| compound | symmetry | case | theory | mean atomic volume [Å^3/atom] |
|---|---|---|---|---|
| Mg2PbSnSe4 | P2/m | - | HSE | 24 |
| La$_{2}$Pt$_{2}$SiGe$_{3}$ | Amm2, #38 | -1.5% [001] uniaxial strain | GGA-PBEsol | 20 |
| Ca$_{2}$MoO$_{4}$ | Cmce, #64 | under 8 GPa pressure | MACE-MPA-0 (machine-learned potential) | 13 |
| Ni2Ag2Cu3Al3 | Cm | at 9 GPa | r²SCAN | 13 |